- PtTeS/WTeS bilayer: r²SCAN+rVV10 interlayer binding energy 16.84 meV Å⁻², interface spacing 3.222 Å, interlayer dipole step 0.171 eV
- amorphous SiO2/largely crystalline HfO2 with a mixed oxide layer of 75% Sn and 25% Ge: r²SCAN with HSE06's opening (remark: a learned potential made the glass) theoretical slab band gap 3.739 eV